First-principles data

cubic SrTl (Pm-3m, no. 221) / DFT-PBEsol / N(E) within ~0.2 eV of E_F: 0.566 states/eV per atom / mean Fermi speed: 7.784 10⁵ m/s
tetragonal CaIn6Sn (P4/mmm, no. 123), point defect Cd_In (site 1 of 2), 1 out of 24 / DFT-PBEsol (remark: doubtful) / N(E) within ~0.4 eV of E_F: 0.424 states/eV per atom
BiSb3Te6, (010) film, about 8 Å thick (on the ordered crystal's own axes), with Se for the outermost Te / HISS / IP: 5.38 eV
orthorhombic Y2NiPdAs2 (Pmc2_1, no. 26) / DFT-PBEsol / ρ_calc: 7.354 g/cm^3 / average nearest-neighbor distance ⟨d_NN⟩: 2.555 angstrom / unit cell dimension a: 4.131 angstrom / cell length b: 7.202 angstrom / unit cell dimension c: 7.480 angstrom / average distance between Pd and its 12 nearest neighbours: 3.104 angstrom
triclinic Mg2Cu4Si2S2SbTe5 (P1, no. 1), two solute atoms near each other / MS-B86bl (remark: doubtful: it includes the strain energy of another functional's geometry) / defect pairing energy (negative when pairing is favourable): -0.308 eV
monoclinic MgZr2 (C2/m, no. 12), (10-11) surface, 13.7 Å slab / DFT-r2SCAN / N(E) within ~0.2 eV of E_F: 0.837 states/eV per atom
Ga3AlP2NAs (Pm) / rMS-RPBEl / ΔE_mix vs. Pm Ga3AlP3As and Pm Ga3AlN3As: 105.5 meV per atom
monoclinic Ta2VRh3Ni6 (C2/m, no. 12) / DFT-r2SCAN / B_0: 249 GPa